Computed values

Crystal	Symmetry	Functional	Result
Ni2RhCu5	Pbam	r2SCAN meta-GGA	principal EFG component Vzz at the Ni site -1.81 ×10²¹ V/m²; ηQ(Ni) 0.07; size of the Ni NMR quadrupolar coupling CQ 7.11 MHz; highest pure quadrupole resonance frequency of nickel 3.56 MHz; principal EFG component Vzz at the Rh site -4.34 ×10²¹ V/m²; ηQ(Rh) 0.26
Ta2BaTl2O7	I4/mmm	r2SCAN meta-GGA	principal EFG component Vzz at the Ta site -10.2 ×10²¹ V/m²; ηQ(Ta) 0.00; size of the Ta NMR quadrupolar coupling CQ 781 MHz; highest pure quadrupole resonance frequency of tantalum 167 MHz
GaIrRuTi	F-43m	r2SCAN meta-GGA	mean Bader charge on titanium atoms 1.55 e; mean Bader charge on ruthenium atoms -0.68 e; mean Bader charge on iridium atoms -1.41 e; mean Bader charge on gallium atoms 0.55 e
In5Pt2Y4	P2/m	r2SCAN meta-GGA	CIELAB lightness 78; CIE a* 0.00; b* 5; metric chroma C*ab 5